Task: estimate the one-shot HSE06 on r2SCAN+rVV10 orbitals and geometries result for a polar o-phase (Pca21) HfO2 (001) film with 6 layers of metal ions and vacuum on both sides (polar axis along c, 1×2 cell, OH⁻ added to the positive face and H⁺ to the negative face, 2 of each per 52 Å² cell) (remark: this method missed its lab check; sensitive to the arrangement of H; the k-mesh can miss a band edge).
Answer: depth of the bulk valence band maximum below the vacuum level of the positive polar face 7.63 eV and bulk-referenced ionization potential of the negatively polarized surface 6.55 eV

Q: What does one-shot HSE06 on r2SCAN+rVV10 orbitals and geometries give for a free-standing (112) film of 3 cation layers cut from anatase (I41/amd) TiO2 (bare) (remark: not checked against measurements; the k-mesh can miss a band edge)?
A: The average ionization potential of the two surfaces is 8.97 eV.

Task: estimate the one-shot HSE06 on r2SCAN+rVV10 orbitals and geometries result for a free-standing ZrO2 slab (parent phase: tetragonal P42/nmc, orientation: (101), cation layers: 2) (orientation given in the axes of a 3.6 × 3.6 × 5.2 Å cell, both faces clean) (remark: this method missed its lab check; the k-mesh can miss a band edge).
Answer: depth of the bulk valence band maximum below the average of the two surface vacuum levels 8.33 eV

Q: What does one-shot HSE06 on r2SCAN+rVV10 orbitals and geometries give for a free-standing (210) slab of antipolar orthorhombic (Pbca) Hf0.5Zr0.5O2 with 3 cation layers (bare slab with cations ordered in alternating Hf and Zr planes, Miller indices for a 10.0 × 5.2 × 5.1 Å cell) (remark: not checked against measurements; it may have no barrier to the lower form; only metastable; the k-mesh can miss a band edge)?
A: The average ionization potential of the two surfaces is 6.00 eV, the mean of the top- and bottom-surface EAs is 1.61 eV and the computed band gap (counting any surface states) is 4.40 eV.

Task: estimate the HSE06 on r2SCAN+rVV10 geometries result for a free-standing (001) film of 2 cation layers cut from α-PbO2-type (Pbcn) GeO2 (indexed on a 4.3 × 5.3 × 4.8 Å cell, bare) (remark: not checked against measurements; the film left that phase as it relaxed, and what it became depends on the search; the k-mesh can miss a band edge).
Answer: average ionization potential of the two surfaces 9.50 eV, mean of the top- and bottom-surface EAs 4.17 eV and computed band gap (counting any surface states) 5.33 eV

Q: What does one-shot HSE06 on r2SCAN+rVV10 orbitals and geometries give for an m-Hf0.5Zr0.5O2 (-111) slab in vacuum (P21/c, 6 cation layers) (Hf and Zr in alternate planes, bare, doped with 2 Y for Hf and 1 O vacancy per 44 Å² cell, dopants in the middle layers) (remark: not checked against measurements; the k-mesh can miss a band edge)?
A: The ionization potential (IP) at the face with the higher vacuum level is 7.64 eV, the ionisation energy I measured to the lower of the slab's two vacuum levels is 7.22 eV, the electron affinity of the surface with the higher vacuum level is 2.98 eV, the electron affinity Eea of the termination with the lower vacuum energy is 2.57 eV and the computed band gap (counting any surface states) is 4.65 eV.